compound & method & remark & material density [g/cm³] \\
\hline
melt-quenched amorphous Fe$_{65}$Zr$_5$B$_{17}$P$_{13}$ & r2SCAN & a learned potential made the glass & 6.93 \\